According to HSE06 on r2SCAN geometries, an O atom (bonded to 2 Ga and 1 Zn; 3.62 Å from the defect) at an O vacancy (charge +2; the missing O was bonded to 2 In, 1 Ga and 1 Zn; nearest metals In at 2.3 Å, In at 2.3 Å, Ga at 2.3 Å, Zn at 2.4 Å and Ga at 3.6 Å) in amorphous multicomponent oxide with In, Ga and Zn cations in a mole ratio of 3:2:1 (remark: such values missed their lab check; a learned potential made the glass; includes a lasting rearrangement of the glass) has a ¹⁷O C_Q of 4.63 MHz.